Computed values

crystal & symmetry & method & result \\
\hline
Sr2PrSbO6 & Fm-3m & r2SCAN with the gap of HSE06, with independent particles & extinction coefficient κ of the film at a wavelength of 193 nm 0.15; n$_{film}$(193 nm) 2.57 \\
lanthanum copper oxide LaCu$_{2}$O$_{4}$ & #15 & r2SCAN+U with the gap of HSE06, with independent particles & extinction coefficient κ of the film at a wavelength of 193 nm 0.53; n$_{film}$(193 nm) 1.82 \\
lanthanum nickel rhodium oxide La$_{2}$NiRhO$_{6}$ & #14 & r2SCAN with the gap of HSE06, with independent particles & extinction coefficient κ of the film at a wavelength of 193 nm 0.87; n$_{film}$(193 nm) 2.11; thickness for OD 3 at 193 nm 120 nm \\
Ca$_{3}$Rh$_{2}$Bi$_{3}$ intermetallic & #123 & r2SCAN+rVV10, with independent particles & extinction coefficient κ of the film at a wavelength of 193 nm 2.13; n$_{film}$(193 nm) 1.55; thickness for OD 3 at 193 nm 51 nm \\
Zr$_{3}$In intermetallic & #123 & r2SCAN+rVV10, with independent particles & extinction coefficient κ of the film at a wavelength of 193 nm 2.26; n$_{film}$(193 nm) 1.05 \\
terbium copper antimonide TbCuSb$_{2}$ & #129 & r2SCAN, with independent particles & extinction coefficient κ of the film at a wavelength of 193 nm 2.36; n$_{film}$(193 nm) 1.39; thickness for OD 3 at 193 nm 46 nm \\
TiCrIr2B2 & No. 189 & r2SCAN, with independent particles & extinction coefficient κ of the film at a wavelength of 193 nm 2.25; n$_{film}$(193 nm) 1.55; thickness for OD 3 at 193 nm 48 nm \\
nickel tantalum oxide NiTaO$_{4}$ & #13 & r2SCAN with the gap of HSE06, with independent particles & extinction coefficient κ of the film at a wavelength of 193 nm 1.19; n$_{film}$(193 nm) 2.37 \\
Sr2Ir2Ge & Immm & r2SCAN, with independent particles & extinction coefficient κ of the film at a wavelength of 193 nm 1.60; n$_{film}$(193 nm) 1.50; thickness for OD 3 at 193 nm 68 nm \\
lanthanum gadolinium oxide La$_{3}$GdO & #221 & r2SCAN+rVV10, with independent particles & extinction coefficient κ of the film at a wavelength of 193 nm 1.26; n$_{film}$(193 nm) 1.03 \\
PrAuSn intermetallic & #186 & r2SCAN, with independent particles & extinction coefficient κ of the film at a wavelength of 193 nm 1.99; n$_{film}$(193 nm) 1.19; thickness for OD 3 at 193 nm 56 nm \\
indium aluminum phosphide InAl$_{2}$P$_{3}$ & #9 & r2SCAN with the gap of HSE06, with independent particles & extinction coefficient κ of the film at a wavelength of 193 nm 2.91; n$_{film}$(193 nm) 2.01 \\